monoclinic HfO2, N-Li pair (N_{O}–Li_{i}), charge +1, spin 1/2, on the O site with 3 Hf at a mean 2.08 Å, about C1 symmetry, nucleus: O with 3 Hf at 2.07 to 2.15 Å and 1 Li at 2.27 Å, 2.67 Å from the atom with the most spin by DD-PBE0 on HSE06 geometries (remark: this charge is never the stable one) -> isotropic ¹⁷O hyperfine coupling a -14.1 MHz, axial ¹⁷O hyperfine coupling b (A∥ = a + 2b) -6.64 MHz, quadrupole coupling eQVzz/h of ¹⁷O -1.24 MHz, net spin on the atom (in its Voronoi cell) 0.039 electrons
monoclinic O2Zr, La-vacancy pair (La_{Zr}–V_{O}), charge +2, spin 1/2, on the O site with 3 Zr at a mean 2.09 Å, about C1 symmetry, nucleus: O with 2 Zr at 1.98 to 2.19 Å and 1 La at 2.40 Å, 2.43 Å from the atom with the most spin by HSE06 -> isotropic ¹⁷O hyperfine coupling a -32.8 MHz, axial ¹⁷O hyperfine coupling b (A∥ = a + 2b) -31.4 MHz, quadrupole coupling eQVzz/h of ¹⁷O -3.26 MHz, field-gradient asymmetry η 0.74, net spin on the atom (in its Voronoi cell) 0.190 electrons, net s spin on the atom (in its PAW sphere) 0.005 electrons
alpha-Al2O3 [R-3c], F on O's site next to Ge on Al's site, charge +1, spin 1/2, about C1 symmetry, nucleus: O with 3 Al at 1.86 to 1.96 Å and 1 Ge at 1.91 Å, 1.91 Å from the atom with the most spin by PBEsol on HSE06 geometries (remark: this charge is never the stable one) -> isotropic ¹⁷O hyperfine coupling a -97.2 MHz, axial ¹⁷O hyperfine coupling b (A∥ = a + 2b) -19.2 MHz, net spin on the atom (in its Voronoi cell) 0.118 electrons